Crystal; Symmetry; System; Functional; Remark; Calculated minimum direct energy gap [eV]; experiment
Ca2SnO4; Pbam; (100) surface, 5.7 Å film; optB88-vdW; -; 1.600; bulk Ca2SnO4 (Pbam): band gap = 5.05 eV
LiO2Ta; P6_3/mmc; (11-20) surface, film 7.2 angstroms in thickness; PBEsol; doubtful: the gap is so narrow that the bands may be crossed or inverted; 0.120; -
yttrium oxide; -; thin film exposing the (001) face, ca. 13 Å thick, outermost yttrium exchanged for lutetium; HISS; -; 4.755; -
lead telluride; P6_3/mmc; (11-20) surface, film 13.5 angstroms in thickness; PBEsol; -; 0.582; bulk PbTe (rocksalt, Fm-3m): smallest direct gap = 0.32 eV (300 K)
ordered Cd0.8Hg0.2Se; R3m; -; LDA; doubtful: the gap is so narrow that the bands may be crossed or inverted; 0.027; -
Zn5S3Se2; Imm2; -; HSE06; -; 2.881; -
As4HgIn4Se; R3m; (11-20) surface, film 8.6 angstroms in thickness; r2SCAN; -; 1.185; -
Pb4SnS4Se; Imm2; (010) surface, 5.9 Å film; HSE06; -; 1.966; -
Cd3Se4Sn; I-42m; (100) surface, film 6.2 angstroms in thickness; HISS; -; 1.933; -
orthorhombic Sb2Se3; Pnma; sheet, 2 layers; r2SCAN+rVV10; -; 1.099; bulk Sb2Se3 (orthorhombic, Pnma): smallest direct gap = 1.17 eV (298 K)
BaCaSn; Pnma; -; HISS; -; 0.750; -
strontium trisulfide; Aea2; (010) surface, film 12.1 angstroms in thickness; optB88-vdW; -; 1.227; -
S5SnTeW2; Cm; ultrathin sheet, 1-layer slab; HISS; -; 1.124; -
AlSbTe3; P2_1/m; (010) surface, film 6.1 angstroms in thickness; HSE06; -; 1.492; -
ordered In0.2Al0.8As0.2Sb0.8; R3m; (11-20) surface, film 6.5 angstroms in thickness; HISS; -; 0.950; -
N2OZr2; C2/m; (010) surface, film 4.3 angstroms in thickness; HSE12s; -; 3.570; -
ordered Cd0.4Hg0.2Zn0.4S; Cm; -; HSEsol; -; 1.826; -
ordered Na0.5Li0.5BeP; P-3m1; (11-20) surface, film 3.6 angstroms in thickness; HSEsol; -; 2.711; -
ordered Hg0.25Zn0.75S0.75Te0.25; P3m1; (11-20) surface, film 6.0 angstroms in thickness; HSE06; -; 2.573; -
KO2Sc; P6_3/mmc; (11-20) surface, film 4.8 angstroms in thickness; HSE12; -; 3.576; -
CdAlCl4; P-1; sheet, 1 layer; sX-LDA; -; 3.799; -
strontium oxide; P6_3/mmc; (10-11) surface, film 9.0 angstroms in thickness; N12-SX; -; 3.128; bulk SrO (NaCl type, Fm-3m): smallest direct gap = 5.79 eV (single crystal, 2 K, direct gap at X point)
SbScSe3; P2_1/m; ultrathin sheet, 1-layer slab; HSE06+D3; -; 1.711; -
Cd2MgS2Se; Imm2; (100) surface, film 4.1 angstroms in thickness; HSE06; -; 3.323; -